Computed values

## Si2Ge3 (space group R3m)
r2SCAN meta-GGA results
formation energy: 0.01 eV/atom

## Ca5Ga4Ge (space group P4/mmm)
r2SCAN meta-GGA results
density: 3.789 g/cm³
mean distance to the nearest neighbour: 3.127 Å
lattice constant a: 3.641 Å
lattice constant c: 18.24 Å
mean distance from the Ge site to its 14 nearest neighbours: 3.380 Å

## CaZnGe2O6 (space group R-3)
r2SCAN meta-GGA results
bulk modulus: 123 GPa

## TaWMo3 (space group Cm), -3.6% biaxial strain parallel to (001), zero out-of-plane strain
r2SCAN meta-GGA results
mean distance to the nearest neighbour: 2.637 Å
shortest distance from Ta to its first shell of neighbours: 2.667 Å
longest distance from Ta to its first shell of neighbours: 2.765 Å

## BaAg2GeSSe3 (space group Cm), under uniaxial strain of -1.5% in the [100] direction
SevenNet-0 (machine-learned potential) results
volume: 27.0 Å³/atom

## Fe4Co6Pd5Pt (space group P-1)
vdW-DF2 results
calculated band gap: 0.00 eV

## MgAl2Se2S2 (space group C2)
DFT-LDA results
hole mass (harmonic mean over directions): 1.034 m_e

## Co4Cu3Ni (space group Immm)
PBEsol+DMFT results
largest lasting moment of a d shell in the paramagnet: 1.310 μB
largest instantaneous moment of a d shell: 1.740 μB
mass enhancement of the quasiparticles: 3.738

## LaY3Ag4O4 (space group I4mm), biaxially strained by +2% in the (100) plane
GGA-PBEsol results
volume: 19.1 Å³/atom

## CoAgRu5 (space group R3m)
SevenNet-0 (machine-learned potential) results
formation energy: 0.27 eV/atom

## Ge2Si3 (space group Imma), biaxially strained by +1% in the (010) plane
GGA-PBEsol results
energy relative to the unstrained cell: 2.354 meV/atom
mean in-plane stress, positive in tension: 1.845 GPa

## PdAl3Bi3 (space group I4mm)
HSE06 hybrid DFT results
volume: 22.5 Å³/atom